Formula, System, Method, Remark, Thermochemical threshold energy at 0 K [eV]
gas-phase dissociative ionization e⁻ + Ni(C2Me2)(CO)3 → Ni(CO)3 + MeC≡CMe⁺ + 2 e⁻, C2Me2: 2-butyne, r²SCAN-D4//ωB97X-D3(BJ), not checked against measurements; the double hybrid and the other functionals disagree, 9.77
gas-phase dissociative ionization e⁻ + MoMe2 → MoMe⁺ + CH3 + 2 e⁻, -, ωB97M-V//ωB97X-D3(BJ), not checked against measurements, 9.51
the gas-phase dissociative electron attachment e⁻ + Al(NCO)3 → Al(NCO)2 + NCO⁻, -, CCSD(T)//ωB97X-D3(BJ), not checked against measurements, 1.77
Mo(CO)3(PF3)⁻ formation from gaseous Mo(CO)4(PF3) by electron-induced dipolar dissociation with loss of CO⁺, -, r²SCAN-D4//ωB97X-D3(BJ), not checked against measurements, 13.63
gas-phase dissociative ionization e⁻ + nBuSH → nPr + CH2SH⁺ + 2 e⁻, parent molecule: 1-butanethiol, ωB97M-V//ωB97X-D3(BJ), not checked against measurements, 11.00
gas-phase dissociative ionization e⁻ + TiCp2 → TiCp⁺ + Cp + 2 e⁻, -, r²SCAN-D4//ωB97X-D3(BJ), not checked against measurements, 10.21
gas-phase ion-pair formation e⁻ + BMe2(NHtBu) → BMe(NHtBu)⁺ + CH3⁻ + e⁻, -, PBE0-D3(BJ)//ωB97X-D3(BJ), not checked against measurements, 9.84
Ir⁺ + OAc⁻ ion-pair channel in electron collisions with gas-phase Ir(OAc), -, B2GP-PLYP-D3(BJ)//ωB97X-D3(BJ), not checked against measurements; a ground state's spin is unsure, 8.71